First-principles data

At the HSE06 level, Sc5In3N8 (P2/m, No. 10) shows a calculated widest DOS gap near the Fermi level EF of 1.987 eV and a calculated HOMO-LUMO gap of 1.987 eV.
At the HSE06 level, antimony on the titanium site (Sb_Ti) in Hf2TiO6 (P4_2/mnm, No. 136) (site fraction 1/4) shows a calculated widest DOS gap near the Fermi level EF of 3.388 eV and a calculated HOMO-LUMO gap of 0.000 eV.
At the r²SCAN level, vanadium on the copper site (site 2 of 2) in kesterite-type Cu2ZnGeTe4 (site fraction 1/8) shows a lattice constant a of 6.059 Å, a unit cell dimension c of 12.09 Å, a mean distance between the dopant and its 4 nearest neighbours of 2.641 Å and a ΔV_atom/V_atom of 2.018 %.
At the SCAN+rVV10 level, a neutral missing titanium atom (V_Ti) (site 2 of 2) in WTi2IrO8 (Cmm2, No. 35) (relative to the pure elements, supercell of 24 atoms) (remark: doubtful: it includes the strain energy of another functional's geometry) shows a formation enthalpy of 8.76 eV.
At the WC level, rhodium on the iridium site (Rh_Ir) in IrPt3 (Pm-3m, No. 221) (site fraction 1/8) shows a density of states within about 0.4 eV of the Fermi energy of 1.447 states/eV per atom.
At the BEEF-vdW level, a (101) film of Ag2In (about 8 Å thick ({610} on the underlying cubic axes), with Au for the outermost In) shows a density of states within about 0.2 eV of the Fermi energy of 0.316 states/eV per atom.
According to PET-MAD-S 1.6 (machine-learned potential), ThPo2Br2 (C2/m) has a G_VRH of 10.96 GPa, a Hill-averaged Young's modulus of 28.34 GPa, an isotropic Poisson ratio (VRH) of 0.293, a longitudinal sound speed in the polycrystalline material of 2.252 km/s, an aggregate shear-wave velocity VS of 1.218 km/s and a Debye temperature derived from elastic moduli of 122.1 K.
According to HISS, a 2D sheet of ScInS3 (Cmc2_1, No. 36) (layer count 1) has a calculated Eg (direct) of 3.650 eV and a hole effective mass (harmonic mean over directions) of 0.419 m₀.
At the r²SCAN level, Cd4ZnSeTe4 (I-4m2) shows an enthalpy of formation of -0.59 eV per atom.
According to r²SCAN, BaNpP2O8 (C2/c, No. 15) has a largest atomic spin magnetic moment of 3.023 μ_B.
According to HSE06, a neutral missing iridium atom (V_Ir) (5-fold site) in Zr2Ir3PtSi4 (P-4m2, No. 115) (periodic cell with 40 atoms) has a density of states within about 0.4 eV of the Fermi energy of 0.258 states/eV per atom.
According to PBEsol, Ba3NbFe2O9 (P-3m1, No. 164) has a B0 of 160 GPa.
According to PBEsol, HfTi3Mn2 (110) (P4/mmm, No. 123) (film thickness 8.5 Å) has a WF of 4.37 eV.
At the MVS level, a neutral missing phosphorus atom (V_P) in B4PAs2Sb (Pmm2, No. 25) (periodic cell with 32 atoms) (remark: doubtful: the moment doesn't fit the electron count, so bands are partly filled on this k-mesh) shows a calculated HOMO-LUMO gap of 0.000 eV.
According to r2SCAN+SOC, the neutral fluorine interstitial (F_i) in In2AlN2As (Imm2, No. 44) (periodic cell with 30 atoms) has a density of states within about 0.4 eV of the Fermi energy of 0.086 states/eV per atom.
According to DD-RSH-CAM, a neutral missing phosphorus atom (V_P) (site 1 of 3) in In6P5As (Pmm2, No. 25) (periodic cell with 24 atoms) (remark: doubtful) has a net spin magnetisation per cell of 0.500 μ_B and a largest atomic spin magnetic moment of 0.081 μ_B.
At the HSEsol level, a (11-20) film of CaCu2Al (about 10 Å thick, with Si for the outermost Al) shows a calculated band gap of 0.00 eV.
At the r2SCAN+rVV10 level, γ-CuMoO4 (P-1, No. 2) (remark: doubtful: it includes the strain energy of another functional's geometry) shows an enthalpy of formation of -1.65 eV per atom.
At the PBEsol level, Sc substituting for Sr in SrMgH4 (Cmc21) (1 in 8) shows a substitution energy E_sub of 1.28 eV.
At the PBEsol level, a neutral missing copper atom (V_Cu) (site 2 of 3) in RhPd4Cu5 (P4/mmm, No. 123) (periodic cell with 40 atoms) shows a density of states within about 0.4 eV of the Fermi energy of 1.131 states/eV per atom, a spin polarisation near the Fermi level of -9.85 %, a net spin magnetisation per cell of 5.187 μ_B and a largest atomic spin magnetic moment of 0.760 μ_B.
According to HSE06, Ti2BN (001) (Cmcm, No. 63) (film thickness 7.5 Å) has a calculated band gap of 0.00 eV.
According to HSE06, SrMgPd2Ga (100) (I-4m2, No. 119) (film thickness 8.4 Å) has a calculated band gap of 0.00 eV.
According to HSE06, a neutral O vacancy (2-fold site) in MgAuSe2O6 (P-1) (30-atom cell) (remark: doubtful: the average over energy may be far from the value at the Fermi level itself, and can even change the other way) has a density of states within about 0.4 eV of the Fermi energy of 0.111 states/eV per atom.
According to PBEsol, Hf3Rh2PdGaAl2 (010) (Amm2, No. 38) (film thickness 12.4 Å) has a WF of 4.26 eV.